compound	case	functional	remark	quadrupole coupling C_Q of ⁶⁷Zn [MHz]
amorphous phase of InGaZnO4 (3 K/ps quench)	Zn atom (bonded to 4 O at 1.90 to 2.11 Å), quenched, defect-free, sample ID 1	HSE06 on r²SCAN geometries	such values missed their lab check; a learned potential made the glass	25.9